Li₂Mo₂O₅(SeO₃)₂ [Pmn2₁, no. 31]; r²SCAN; lattice constant a: 8.288 Å; unit cell dimension b: 16.690 Å; lattice constant c: 19.266 Å